Simulation summary

1. SnMg₂SiN₄ (I-4): TPSS average electron effective mass 0.25 m_0
2. ZnMgO₂ (R-3m): GGA-PBEsol crystallographic density D_x 5.294 g/cm^3, mean distance to the closest neighbouring atom 2.111 angstrom, lattice parameter a 3.007 angstrom, c 14.62 angstrom, shortest Zn nearest-neighbor distance 2.141 angstrom
3. YOCl, sheet, constrained to the BiOCl lattice: GGA-PBEsol E_vac − E_VBM 7.47 eV
4. SbFeCTe (Pmn2₁): HSE net magnetization 0.02 μB/atom
5. Pb₂CaSb₂ (P-3m1): GGA-PBEsol (remark: doubtful) electronic DOS in a window of about ±0.2 eV centered on the Fermi energy 0.294 states/eV per atom
6. SiGeC₂ (P-6m2), -2.25% biaxial strain parallel to (10-10), zero out-of-plane strain: rev-vdW-DF2 mean distance to the closest neighbouring atom 1.805 angstrom, shortest C–X distance (X in the first shell) 1.805 angstrom, longest C–X distance (X = first-shell neighbor) 1.816 angstrom
7. Ti (Im-3m): WC electronic DOS in a window of about ±0.2 eV centered on the Fermi energy 2.153 states/eV per atom, mean Fermi velocity ⟨v_F⟩ 3.088 10⁵ m/s
8. Co₈RuPd (P2/m), (010) biaxial strain, ε = -2%: GGA-PBEsol lattice parameter a 6.034 angstrom, cell length b 2.568 angstrom, c 7.316 angstrom, crystallographic density D_x 10.30 g/cm^3, mean distance to the closest neighbouring atom 2.404 angstrom, shortest Pd–X distance (X in the first shell) 2.485 angstrom